First-principles data

Formula, Method, "ML-potential energy change for the most favourable interchange of two atoms (ML-relaxed cells, not DFT-relaxed) [eV]", "MLIP energy of the most stable alternative ordering relative to the crystal (smallest cells, or any cell if clearly below the crystal, relaxed with the MLIP but not DFT) [meV/atom]"
NiAs-type CuSn, a learned potential, 2.03, 186